Crystal, System, Method, Remark, Result
dissociation of adsorbed Si2H6 into 2 adsorbed SiH3 on Mo(321) at a F precoverage of 10.8 nm⁻², simulation cell of 1.11 nm² in the surface plane, harmonic transition-state theory on optB88-vdW//rev-vdW-DF2, "the same calculation in rev-vdW-DF2 missed its lab check on clean surfaces' barriers; the layer rearranges into a higher form than its reference, and a lower one may exist; the barrier may be too low, as DFT didn't follow the whole path", "log10 of the reverse reaction rate per site in s⁻¹ at unit coverages and 300 °C 2.7; log10 of the reactive sticking coefficient at 300 °C, neglecting site blocking by the layer -3.2"
"HCOOH* → HCO* + OH* elementary step on ruthenium (0001) with 1.3 1,3-cyclohexadiene molecules per square nanometre", "1.59 nm² cell, chd: 1,3-cyclohexadiene", harmonic transition-state theory on r²SCAN+rVV10//rev-vdW-DF2, the same calculation in rev-vdW-DF2 missed its lab check on clean surfaces' barriers; an adsorbed state may be short-lived; the search may have missed a lower arrangement of the layer, log10 of the reverse reaction rate per site in s⁻¹ at unit coverages and 300 °C 4.4
"H transfer from adsorbed HCOOH to adsorbed acac, giving Hacac* + HCOO*, on Rh(100)", "Hacac: acetylacetone (enol), acac: acetylacetonate", harmonic transition-state theory on r²SCAN+rVV10//rev-vdW-DF2, the same calculation in rev-vdW-DF2 missed its lab check on barriers, log10 of the reverse reaction rate per site in s⁻¹ at unit coverages and 300 °C 7.5
elementary step HCOOH* → CHOH* + O* on EtCp-covered Ir(111) (1.2 EtCp nm⁻²), simulation cell of 1.61 nm² in the surface plane, harmonic transition-state theory on RPBE//rev-vdW-DF2, -, log10 of the reverse reaction rate per site in s⁻¹ at unit coverages and 300 °C 6.3